PBEsol on HSE06 bands gives conduction electrons in Al4SbAs3 (P-43m) a highest phonon energy of 48 meV. DFT-r2SCAN gives LaMgPd (P-62m) a highest phonon energy of 33 meV. DFT-r2SCAN predicts that La2O (P4/mmm) has a highest phonon energy of 39 meV. DFT-r2SCAN gives ε-NiIn (P6/mmm) a highest phonon energy of 32 meV. DFT-r2SCAN predicts that La2Pd6Zn (P-3m1) has a highest phonon energy of 32 meV. DFT-r2SCAN predicts that Ca2Pt2Cd (Immm) has a highest phonon energy of 29 meV. DFT-r2SCAN predicts that YRh3C (Pm-3m) has a highest phonon energy of 76 meV. DFT-r2SCAN gives Ho3Pd4Ge4 (Immm) a highest phonon energy of 28 meV. DFT-r2SCAN gives YNi12B6 (R-3m) a highest phonon energy of 80 meV. DFT-r2SCAN gives LaMg7Zn5 (Imm2) a highest phonon energy of 36 meV. DFT-r2SCAN predicts that BaCu2Sb2 (P4/nmm) has a highest phonon energy of 20 meV. PBEsol + spin-orbit coupling predicts that HfZrC2 (R-3m) has a highest phonon energy of 84 meV. DFT-r2SCAN gives Ti4P3 (I-43d) a highest phonon energy of 50 meV. DFT-r2SCAN predicts that WNiP (P-62m) has a highest phonon energy of 54 meV. DFT-r2SCAN gives YV6Ge6 (P6/mmm) a highest phonon energy of 43 meV. DFT-r2SCAN predicts that Sr3Ag2 (R-3) has a highest phonon energy of 15 meV. DFT-r2SCAN predicts that Hf3N (P6322) has a highest phonon energy of 67 meV. PBEsol + spin-orbit coupling gives La3Sn7 (Cmmm) a highest phonon energy of 20 meV. DFT-PBEsol gives Nd2Ni7P4 (Pmn21) a highest phonon energy of 55 meV. DFT-r2SCAN gives LaMgZn2In (I-4m2) a highest phonon energy of 31 meV. PBEsol + spin-orbit coupling predicts that Ba2Bi3 (Immm) has a highest phonon energy of 13 meV. DFT-r2SCAN predicts that BaSn3 (P63/mmc) has a highest phonon energy of 18 meV. DFT-r2SCAN gives Ti2MnRh (P4/mmm) a highest phonon energy of 48 meV. DFT-r2SCAN gives SmPdSb2 (P4/nmm) a highest phonon energy of 21 meV. DFT-r2SCAN predicts that Cu2Sb (P4/nmm) has a highest phonon energy of 26 meV. PBEsol + spin-orbit coupling gives MoSi2-type Hf2Cu (I4/mmm) a highest phonon energy of 21 meV. DFT-r2SCAN gives Ti2GeSi (Amm2) a highest phonon energy of 51 meV. DFT-r2SCAN predicts that Ti3Mo3Ge2Si (P-62m) has a highest phonon energy of 60 meV. DFT-r2SCAN gives CaPdSi (P21/c) a highest phonon energy of 47 meV. PBEsol on HSE06 bands + spin-orbit coupling gives holes in the valence band of chalcopyrite MgSiP2 a highest phonon energy of 64 meV. DFT-r2SCAN gives rock salt YBi (Fm-3m) a highest phonon energy of 21 meV. DFT-r2SCAN predicts that La4As3 (I-43d) has a highest phonon energy of 21 meV.